Crystal	Symmetry	Case	Functional	Remark	Result
cubic antiperovskite Mg$_{3}$NAs	-	-	GAM	-	volume 15.6 Å³/atom
SiSSe	C2/m	-1.5% biaxial strain in the (001) plane	SevenNet-0+D3(BJ) (machine-learned potential)	-	lowest optical phonon at the zone centre (negative if imaginary) 64.24 cm⁻¹
Sn3SiGe4	R3m	-	r2SCAN-L	-	density of states within about 0.2 eV of the Fermi level 0.117 states/eV per atom
Mg$_{4}$TeO$_{3}$	P6$_{3}$mc	-	PBEsol	doubtful: the cell and its end members may not have kept one structure	energy of mixing from MgTe and MgO in the P63mc structure 211.0 meV/atom